First-principles data

H* + Ta(CH<sub>3</sub>)I<sub>4</sub>* → CH<sub>4</sub>* + TaI<sub>4</sub>* on Al-terminated Al<sub>3</sub>Ta(110) was studied in harmonic transition-state theory on rev-vdW-DF2 (remark: this method missed its lab check on barriers), where its log10 of the forward rate constant in s⁻¹ (200 °C, per site at unit coverages) equals 5.2, its log10 of the forward rate constant in s⁻¹ (300 °C, per site at unit coverages) equals 6.6, its log10 of the forward rate constant in s⁻¹ (400 °C, per site at unit coverages) equals 7.6 and its log10 of the backward rate constant in s⁻¹ (300 °C, per site at unit coverages) equals -9.2.
Within r2SCAN+rVV10, an isolated Nb adatom on the bare TiN(100) surface is found to have a distance to the nearest N atom (at the easiest hop's saddle) of 1.98 Å, a height above the clean surface's outermost atom (at the easiest hop's saddle) of 1.76 Å, a Bader charge (at the easiest hop's saddle) of 0.31 e and a magnitude of its Hirshfeld spin moment (at the easiest hop's saddle) of 0.93 μB.
the gas-phase reaction SnCl3(OiPr) → SnCl3(OH) + propene was studied in transition-state theory on CCSD(T)//PBE0-D3(BJ) (remark: not checked against measurements), where its log10 of the high-pressure rate constant in s⁻¹ (200 °C) equals -12.1, its log10 of the high-pressure rate constant in s⁻¹ (300 °C) equals -7.6 and its log10 of the high-pressure rate constant in s⁻¹ (400 °C) equals -4.3.
Within B2GP-PLYP-D3(BJ)//ωB97X-D3(BJ), the gas-phase dissociative electron attachment e⁻ + MoO2Cl(OiPr) → MoO2(OiPr)⁻ + Cl (remark: not checked against measurements) is found to have a thermochemical threshold energy at 0 K of 2.78 eV.
The etch step (*N)2(*NH)Si(NH2) + HF(g) → (*N)2SiF(NH2)···*NH2 (HF adding across the Si-N back bond (to *NH)) on amorphous Si3N4 with 4.3 NH2 and 4.3 NH per nm² (at the Si that starts bonded to N at 1.71, N at 1.71, N at 1.81 and N at 1.85 Å, 1.16 nm² cell) was studied in transition-state theory on HSE06-D3(BJ)//r2SCAN+rVV10 (remark: r2SCAN+rVV10 missed its lab check on barriers; a lower path may exist; its edge-sharing tetrahedra may be unusually reactive; one patch of a glass that a learned potential made; one site of one small amorphous model; the surface is metastable, as it has a lower form), where its log10 of the rate of crossing the barrier in s⁻¹ (from the gas at 1 Torr, per free site, 250 °C) equals -6.8, its log10 of the rate of crossing the barrier in s⁻¹ (from the gas at 1 Torr, per free site, 600 °C) equals -3.2, its log10 of the rate constant of crossing the barrier in s⁻¹ (from the adsorbed state, 25 °C) equals -18.5, its log10 of the rate constant of crossing the barrier in s⁻¹ (from the adsorbed state, 250 °C) equals -5.3 and its log10 of the rate constant of crossing the barrier in s⁻¹ (from the adsorbed state, 600 °C) equals 1.6.
Within r2SCAN on r2SCAN+rVV10 geometries, a C atom (in a molecule with no bond to the surface; bonded to 2 H and 2 C; one of 2 alike) of intact adsorbed (benzene)(1,3-cyclohexadiene)ruthenium on amorphous SiO2 with 4.1 OH per nm² (coverage 0.69 per nm²) (remark: one small patch, and a learned potential made the glass; the surface is metastable, as it has a lower form) is found to have a Bader charge of C (ground state) of 0.14 e, a Bader charge of C (with the core hole, counting its charge) of -1.04 e, an adsorbate's gain of Bader electrons with the core hole (which overstates the charge transfer) of 0.05 and a range of the initial-state C 1s shifts over the like atoms (highest less lowest) of 0.10 eV.
The reaction Si-O + HBr → Si-Br + H-O of one molecule with one Si-O bond in organosilicate glass (SiCOH) with 25% of its bridges as Si-CH<sub>2</sub>-Si (Si<sub>32</sub>C<sub>16</sub>O<sub>48</sub>H<sub>32</sub> model) (a single 1.63 Å bond, picked for its low TS energy, between the attacked Si (bound to 3 O, 1 C) and the leaving O (bound to 2 Si, bond angle 130°)) was studied in r2SCAN+rVV10 (remark: barely checked against measurements; the glass is a bond-switching model; probably about 0.2 eV too low, to judge by coupled cluster on molecules; the attacked bond doesn't fully break), where its transition-state energy (relative to the free gas and the empty glass) equals 0.80 eV and its activation barrier (from the molecule's lowest state beside the bond) equals 1.06 eV.
an M-phase (P21/c) Hf<sub>0.5</sub>Zr<sub>0.5</sub>O<sub>2</sub> (100) film with 8 layers of metal ions and vacuum on both sides (Hf and Zr alternating from plane to plane, clean and uncapped) was studied in PBEsol on r2SCAN+rVV10 geometries (remark: not checked against measurements), where its surface energy (mean of both faces) equals 1.7 J/m², its energy relative to the bulk monoclinic (P21/c) phase equals 363.1 meV per cation and its magnitude of the difference between its faces' vacuum levels equals 0.00 eV.